First-principles data

According to HSE06, K2PbBi2 (Ibam) has an energy of formation of -0.24 eV/atom.
At the r2SCAN+D3(BJ) level, CsRb2TaPo4 (#121) shows an energy of formation of -0.71 eV/atom.
At the r²SCAN level, Nb6C2O3N (#8) shows an energy of formation of -1.42 eV/atom.
At the LDA level, SrAg2S2 (#164) shows an energy of formation of -1.06 eV/atom.